First-principles data

formula & symmetry & method & energy of formation [eV per atom] \\
\hline
Cl14Hf14MgN14 & R-3, #148 & r2SCAN & -2.06 \\
Al3GaTe5 & R32, #155 & r2SCAN+rVV10 & -0.45 \\